According to LAK, Ga4As3Bi [Pmm2] (-0.75% biaxial strain in the (001) plane) has a density of states within about 0.2 eV of the Fermi level of 0.005 states/eV per atom.
According to PBE, IrCo3 [#187] (+2% biaxial strain parallel to (0001)) has a density of states within about 0.2 eV of the Fermi level of 1.262 states/eV per atom, a mean Fermi velocity of 2.586 10⁵ m/s, a spin polarisation near the Fermi level of -5.08 % and a largest spin moment on one atom of 1.755 μB.
At the PBE+rVV10L level, TiOTe [#156] shows a density of states within about 0.2 eV of the Fermi level of 0.654 states/eV per atom and a mean Fermi velocity of 1.885 10⁵ m/s.
According to PBE+rVV10L, FeCu4 [#166] has a density of states within about 0.2 eV of the Fermi level of 0.520 states/eV per atom, a spin polarisation near the Fermi level of -36.39 % and a largest spin moment on one atom of 2.536 μB.